Calculated properties

amorphous Sb–Se (60 at.% Sb and 40 at.% Se); r²SCAN with HSE06's shift (remark: a learned potential made the glass); refractive index at a wavelength of 1550 nm: 4.870
amorphous Ge0.45Te0.19Se0.36; r²SCAN with HSE06's shift (remark: a learned potential made the glass); refractive index at a wavelength of 1550 nm: 3.616
amorphous Ag0.2Sb0.28Se0.52; r²SCAN with HSE06's shift (remark: a learned potential made the glass); refractive index at a wavelength of 1550 nm: 3.522
amorphous Ge0.22As0.27Se0.51; r²SCAN with HSE06's shift (remark: a learned potential made the glass); refractive index at a wavelength of 1550 nm: 2.850
amorphous Ge0.08Sb0.4Te0.52; r²SCAN with HSE06's shift (remark: a learned potential made the glass); refractive index at a wavelength of 1550 nm: 5.207
amorphous Si0.46S0.54; r²SCAN with HSE06's shift (remark: a learned potential made the glass); refractive index at a wavelength of 1550 nm: 2.151
amorphous Ge0.1Si0.22Te0.24Se0.44; r²SCAN with HSE06's shift (remark: a learned potential made the glass); refractive index at a wavelength of 1550 nm: 2.521
amorphous Ge0.05Te0.21Se0.74; r²SCAN with HSE06's shift (remark: a learned potential made the glass); refractive index at a wavelength of 1550 nm: 3.111
amorphous Ge19Te81; r²SCAN with HSE06's shift (remark: a learned potential made the glass); refractive index at a wavelength of 1550 nm: 4.640
amorphous In0.17Sn0.09As0.14Se0.6; r²SCAN with HSE06's shift (remark: a learned potential made the glass); refractive index at a wavelength of 1550 nm: 2.893
amorphous As0.42Sb0.07Se0.13S0.38; r²SCAN with HSE06's shift (remark: a learned potential made the glass); refractive index at a wavelength of 1550 nm: 2.797
amorphous As31Ge13Se56; r²SCAN with HSE06's shift (remark: a learned potential made the glass); refractive index at a wavelength of 1550 nm: 2.757